Simulation summary

According to r2SCAN, BaSi₃O₄ [P6̄2c, #190] has a net magnetic moment of 0.0 μB/atom.